First-principles data

crystal; system; theory; Fe IAO atomic charge [e]; intrinsic atomic orbital charge on the benzimidazole ligand [e]; average intrinsic atomic orbital (IAO) charge per coordinated water molecule [e]; net atomic charge of the most positive H from IAO population analysis [e]; spin population on Fe
[Fe(C7H6N2)(H2O)5]³⁺ in aqueous solution; "octahedral, sextet, ligand bound by 1 ring N, protonated at ring N; ligand, in any protonation state: benzimidazole"; ωB97M-V/SMD//B3LYP-D4 with no outer waters; 1.99; 0.27; 0.15; 0.457; 4.39